Computed values

When Zn2BeSSe2(11-20) (P3m1) (7.6 Å film) is calculated with r²SCAN+D4, the ionization energy is 6.15 eV. When a neutral Na vacancy in Na2ClBr (R-3m) (28-atom cell) is calculated with r²SCAN+rVV10, the net spin moment of the cell is 1 μB and the largest spin moment on one atom is 0.175 μB. We ran DFT-PBEsol on manganese aluminium boride MAB phase(1 0 0) (Cmmm) (10.1 Å film) and found that its density of states within about 0.2 eV of the Fermi level is 0.581 states/eV per atom, its spin polarisation near the Fermi level is 8.60 % and its largest spin moment on one atom is 2.361 μB. When Ti3ZrSO7 (Cm) is calculated with SevenNet-0+D3(BJ) (machine-learned potential), the volume is 13.3 Å³ per atom. When the (1 1 1) face of Y-Th compound YTh3 (Pm-3m) (5.7 Å film) is calculated with DFT (r2SCAN), the mean distance to the nearest neighbour is 3.403 Å, the distance between the film's outermost nuclei is 3.191 Å and the shortest distance between two atoms is 3.368 Å. We ran DFT-PBEsol on the (10-10) face of Rh-Co compound RhCo2 (P-3m1) (8.9 Å film) and found that its surface energy is 2.42 J/m². We ran DFT-PBEsol on ZrHfCN(11-20) (R3m) (9.7 Å film) and found that its mean distance to the nearest neighbour is 2.189 Å, its distance between the film's outermost nuclei is 8.073 Å and its shortest distance between two atoms is 2.113 Å. When Ga5PAs2Sb2(11-20) (R3m) (4.1 Å film) is calculated with LAK, the ionization energy is 5.26 eV. When a sheet of ZrSe3 (P21/m) (2 layers) is calculated with r²SCAN+rVV10 (remark: doubtful: the result may owe much to the strain of another method's geometry), the ionization energy is 5.45 eV. When the (1 1 0) face of titanium tin sulfide TiSnS4 (Imma) (5.1 Å film) is calculated with hybrid DFT (HSE06), the computed band gap is 1.78 eV. When a 2D sheet of arsenolamprite (arsenic) (5 layers) is calculated with PBEsol+D3(BJ), the work function is 4.37 eV. As measured, As (R-3m) has a work function of 3.75 eV (flagged relatively uncertain, photoemission). We ran DFT (LDA) on a 2D sheet of alpha-stannous sulfide (Pnma) (1 layer) and found that its electron affinity is 3.39 eV. In the lab, SnS (Pnma) shows an electron affinity of 3.65 eV (single crystal, 300 K, XPS and IPES).